mBEEF run on LiMg2Ni3H9 (P-3m1) (remark: doubtful: it includes the strain energy of another functional's geometry) finished: energy relative to the composition-weighted average of LiNiH3 and MgNiH3 in their Pm-3m forms = -20.33 meV atom⁻¹